First-principles data

Compound & Theory & Heat of formation [eV atom⁻¹] \\
\hline
cubic perovskite CsGeI3 & r2SCAN+rVV10 & -0.9 \\